Computed values

HSE06 run on silicon carbodiimide nitride (Aea2), Hf substitutional on C (remark: this charge state isn't settled) finished: d_min(Hf–N), q = +1 = 1.85 Å, displacement of Hf from the lattice site in charge state +1 = 1.98 Å, d_min(Hf–N), q = 0 = 1.87 Å, displacement of Hf from the lattice site in charge state 0 = 1.47 Å, d_min(Hf–N), q = -2 = 1.90 Å, displacement of Hf from the lattice site in charge state -2 = 1.77 Å